Simulation summary

H-type La₂Si₂O₇, V_O defect, 2i, frac. coords. 0.06 0.98 0.15, growth conditions minimizing the defect's E_form by r²SCAN with HSE06 band edges (remark: further charges may be stable) → formation energy with Fermi level at valence band top (charge +2) -5.01 eV, formation energy with Fermi level at valence band top (charge +1) -2.40 eV, formation energy with Fermi level at valence band top (charge 0) 0.99 eV, formation energy with Fermi level at valence band top (charge -1) 6.90 eV, formation energy with Fermi level at valence band top (charge -2) 13.28 eV